First-principles data

According to r2SCAN with HSE06 band edges, a v$_{\mathrm{N}}$ center in GaCa$_6$N$_5$ (space group P6$_3$/mcm) (4d site at (1/3, 2/3, 0)) (remark: further charges may be stable) has a zero phonon line (hole capture at charge +1) of 1.22 eV, a relaxation energy (hole capture at charge +1) of 0.32 eV, a mean phonon energy (hole capture at charge +1) of 48 meV, a lower bound on the Huang Rhys factor (hole capture at charge +1) of 6.6, a classical barrier to nonradiative capture (hole capture at charge +1) of 0.65 eV and an emission peak if radiative (hole capture at charge +1) of 0.91 eV.
At the r2SCAN+rVV10 with HSE06 band edges level, a Te$_{\mathrm{Zn}}$ center in ordered Cd$_{0.75}$Zn$_{0.25}$Te (space group I-42m) (remark: further charges may be stable) shows a transition level above valence band (+2/+1) of 0.13 eV, a transition level below conduction band (+2/+1) of 1.58 eV, a transition level above valence band (+1/0) of 0.49 eV, a transition level below conduction band (+1/0) of 1.22 eV, a transition level above valence band (0/-2) of 1.28 eV and a transition level below conduction band (0/-2) of 0.43 eV.
At the r2SCAN meta-GGA level, a randomly substituted solid solution of Ni$_{0.492}$Co$_{0.508}$ (space group Fm-3m) shows a volume of 10.6 Å³/atom.
According to r2SCAN with HSE06 band edges, O vacancy in Na3OCl (space group Pm-3m) (in the growth that favours it most) (remark: further charges may be stable) has a formation energy with Fermi level in mid gap of 0.30 eV.
At the r2SCAN+rVV10 level, the AgTaO$_7$Se$_2$(110) surface (space group Cmcm) (top layer O, then half a layer of Ag, Se and 3 O, from the bulk band edges) shows an ionization energy of 6.12 eV.
At the r2SCAN meta-GGA level, the Si$_{\mathrm{Ge}}$-v$_{\mathrm{Ge}}$ associate in rutile germanium oxide (remark: Si_Ge–v_Ge(-4) may not be converged; Si_Ge–v_Ge can rearrange into a lower defect; v_Ge(-4) may not be converged; v_Ge can rearrange into a lower defect) shows a binding energy (positive if they attract) (Si_Ge(0) + v_Ge(-4) → Si_Ge–v_Ge(-4)) of 0.22 eV.
At the HSE06 hybrid DFT level, the N$_{\mathrm{O}}$-Zn$_{\mathrm{Ga}}$ associate in β-gallia (remark: N_O–Zn_Ga(+6) is lower with its parts further apart; N_O–Zn_Ga(+6) may not be converged; shallow levels aren't counted) shows a highest stable charge of 6 e.
At the r2SCAN+U level, the FeTi$_2$O$_{10}$P$_2$(100) surface (space group P2$_1$/c) (top layer half a layer of Fe, then O, from the bulk band edges) shows an ionization energy of 6.55 eV.
At the r2SCAN with HSE06 band edges level, S on O's site in Hg2P2O7·2H2O (space group P-1) (site 2i at 0.16 0.76 0.02) (remark: further charges may be stable) shows a zero phonon line (electron capture at charge +1) of 2.89 eV, a relaxation energy (electron capture at charge +1) of 1.09 eV, a mean phonon energy (electron capture at charge +1) of 60 meV, a classical barrier to nonradiative capture (electron capture at charge +1) of 0.75 eV, an emission peak if radiative (electron capture at charge +1) of 1.80 eV and an emission width at 300 K (electron capture at charge +1) of 0.66 eV.
According to r2SCAN meta-GGA, the ordered Ga$_{0.5}$Al$_{1.5}$O$_3$(001) surface (space group P-1) (top layer Al$_2$O$_4$, then GaAl, from the bulk band edges) has an electron affinity of 2.35 eV.
At the r2SCAN+U level, the (021) surface of CoPdPt2O6 (space group Cmmm) (ending in 2 O over O) shows a surface energy of 1.44 J/m2.
At the PBE0 level, the Y$_{\mathrm{Hf}}$-H$_{\mathrm{i}}$ associate in HfO$_2$ (hafnium dioxide) (space group Pca2$_1$) shows a transition level above valence band (+1/0) of 0.83 eV and a transition level above valence band (0/-2) of 4.47 eV.